{"compound": "KBaSrO6I", "space_group": "No. 146", "method": "SCAN+rVV10", "remark": "doubtful: it includes the strain energy of another functional's geometry", "formation energy from the elements [eV per atom]": -1.98}
{"compound": "YScGa2N4", "space_group": "No. 12", "method": "r²SCAN", "formation energy from the elements [eV per atom]": -1.05}